First-principles data

When potassium diffusion by exchange with a vacancy in Ni2Al3 [P-3m1] (replacing aluminum, with an aluminum-site vacancy as its partner) is calculated with RPBE on r2SCAN geometries (remark: not checked against measurements; an upper bound; activation energies built on it missed their lab check), the in-plane migration barrier, (001) plane is 3.26 eV and the upper bound on the 3D migration barrier is 3.90 eV.
When diffusion of the interstitial H in bulk CoSi2 is calculated with rev-vdW-DF2 (remark: the same calculation in r2SCAN missed its lab check), the activation barrier for migration is 0.23 eV.
When zirconium diffusion by exchange with a vacancy in Pd2Si [P-62m] (replacing palladium, with a palladium-site vacancy as its partner) is calculated with r2SCAN (remark: not checked against measurements; activation energies built on it missed their lab check), the in-plane migration barrier, (001) plane is 1.38 eV, the upper bound on the 3D migration barrier is 2.04 eV and the E_saddle,max (solute hops) − E_min (solute–vacancy pair) is 1.32 eV.
When tungsten diffusion by exchange with a vacancy in OsAl [Pm-3m] (begun from W on an Os site and an Os vacancy, lowest pair configuration with W relocated to an Al site) is calculated with r2SCAN (remark: not checked against measurements; an upper bound; activation energies built on it missed their lab check), the migration barrier in all three dimensions is 3.53 eV and the E_saddle,max (solute hops) − E_min (solute–vacancy pair) is 2.60 eV.
We ran optB86b-vdW on r2SCAN geometries on gold diffusion by exchange with a vacancy in RhSi [Pnma] (replacing rhodium, paired with a rhodium vacancy, b the shortest and c the longest axis) (remark: not checked against measurements; an upper bound; activation energies built on it missed their lab check) and found that its Em along [010] is 2.94 eV, its upper limit of the migration energy within the (001) plane is 3.07 eV and its E_saddle,max (solute hops) − E_min (solute–vacancy pair) is 2.48 eV.
We ran PBEsol on diffusion of the interstitial O along the coincidence interface of C54 TiSi2(001) with N-terminated wurtzite AlN(000-1) (supercell of 4:9 surface unit cells, 0.1° in-plane rotation, 2.5% and 1.9% strain applied to AlN, indexed with a < b < c) (remark: the same calculation in r2SCAN missed its lab check; an idealized interface) and found that its Em along [110] is 1.55 eV, its Ea for in-plane migration perpendicular to [110] is 1.55 eV, its lowest-direction migration energy relative to bulk is 1.19 eV and its migration barrier in the easiest direction minus the bulk's, plus the segregation energy is -1.55 eV.
We ran r2SCAN on indium diffusion by exchange with a vacancy in HfC [Fm-3m] (replacing carbon, with a carbon-site vacancy as its partner) (remark: not checked against measurements; activation energies built on it missed their lab check) and found that its migration barrier in all three dimensions is 3.72 eV and its E_saddle,max (solute hops) − E_min (solute–vacancy pair) is 2.21 eV.
We ran optB86b-vdW on r2SCAN geometries on Be migration by the vacancy mechanism in MoSi2 [I4/mmm] (on Si's site, paired with a vacancy of Si) (remark: not checked against measurements; activation energies built on it missed their lab check) and found that its in-plane migration barrier, (001) plane is 0.50 eV, its upper bound on the 3D migration barrier is 1.42 eV and its E_saddle,max (solute hops) − E_min (solute–vacancy pair) is 0.50 eV.
When iridium diffusion by exchange with a vacancy in WSi2 [I4/mmm] (replacing tungsten, with a tungsten-site vacancy as its partner) is calculated with optB86b-vdW on r2SCAN geometries (remark: not checked against measurements; an upper bound; activation energies built on it missed their lab check), the in-plane migration barrier, (001) plane is 6.27 eV, the upper bound on the 3D migration barrier is 8.40 eV and the E_saddle,max (solute hops) − E_min (solute–vacancy pair) is 3.93 eV.
When diffusion of the pair of substitutional Mo and a vacancy on Ni sites along the Σ5 (310)[001] symmetric tilt grain boundary in CsCl-type NiAl is calculated with RPBE (remark: not checked against measurements; a lower path may exist), the Em along [001] is 2.12 eV.
When cadmium diffusion by exchange with a vacancy in TiN [Fm-3m] (replacing nitrogen, with a nitrogen-site vacancy as its partner) is calculated with optB86b-vdW on r2SCAN geometries (remark: not checked against measurements; activation energies built on it missed their lab check), the migration barrier in all three dimensions is 3.25 eV and the E_saddle,max (solute hops) − E_min (solute–vacancy pair) is 1.74 eV.
When cadmium diffusion by exchange with a vacancy in TiSi [Pnma] (replacing silicon, paired with a silicon vacancy, with b < c < a) is calculated with optB86b-vdW on r2SCAN geometries (remark: not checked against measurements; an upper bound; activation energies built on it missed their lab check), the Em along [100] is 2.97 eV, the upper bound on the 3D migration barrier is 3.29 eV and the E_saddle,max (solute hops) − E_min (solute–vacancy pair) is 2.48 eV.
We ran PBEsol on diffusion of the B interstitial or interstitialcy along the Σ5 (210)[001] symmetric tilt grain boundary in diamond-cubic Si (charge +1) (remark: not checked against measurements; no finite-size charge correction) and found that its Em along [001] is 1.34 eV, its Em along [1-20] is 1.34 eV and its lowest-direction migration energy relative to bulk is 0.21 eV.
When migration of the palladium interstitial in cubic Y2O3 (path: the lowest for long-range travel, charge +2) is calculated with HSE06 (remark: a change of spin could lower the barrier; not checked against measurements), the migration energy ΔEm is 1.98 eV and the migration volume ΔVm = ∂Em/∂P is 4.1 Å3.
When gold diffusion by exchange with a vacancy in Mo2C [Pbcn] (on the Mo site, paired with a V_Mo, axes a < c < b) is calculated with optB86b-vdW on r2SCAN geometries (remark: not checked against measurements; activation energies built on it missed their lab check), the Em along [001] is 2.90 eV, the upper bound on the 3D migration barrier is 2.99 eV and the E_saddle,max (solute hops) − E_min (solute–vacancy pair) is 2.69 eV.
We ran RPBE on r2SCAN geometries on Zn migration by the vacancy mechanism in RuSi [Pm-3m] (on Ru's site, paired with a vacancy of Ru) (remark: not checked against measurements; an upper bound; activation energies built on it missed their lab check) and found that its migration barrier in all three dimensions is 3.35 eV and its E_saddle,max (solute hops) − E_min (solute–vacancy pair) is 1.06 eV.